DFT results

At the optB88-vdW//r²SCAN+rVV10 level, the reaction O-[C4H12NSi]* + MoOCl4 → O-MoCl4(O[C4H12NSi])* at a full inhibitor layer of bis(dimethylamino)dimethylsilane (bound by SiMe2(NMe2)2 + H* → SiC4H12N* + C2H7N; 2.1 per nm²), less one molecule per cell, on amorphous SiO₂ surface with an OH density of 4.1 nm⁻² (1.45 nm² supercell) (remark: not checked against measurements; one patch of a glass that a learned potential made; the reference layer relaxed to a lower form; the slab has a lower form) shows an ETS − E(separated reactants) of 1.36 eV and a reaction energy from the separated reactants to the adsorbed products of -0.08 eV.

According to DD-r²SCAN, a vacancy of Ga next to a vacancy of O in InGaZnO4 (space group P2/m) (with its cations ordered, on the O site with 2 Ga + 2 Zn neighbours at a mean 1.99 Å, net spin 1 μB at charge +2 and 2 μB at charge +1, in a metastable form at charge +2) (remark: may be a broken-symmetry spin state; one charge is never the lowest (negative U)) has a mass-weighted lattice relaxation ΔQ between the +2 and +1 charge states of 3.04 amu^½ Å and a ΔR_max between charge states +2 and +1 of 0.15 Å.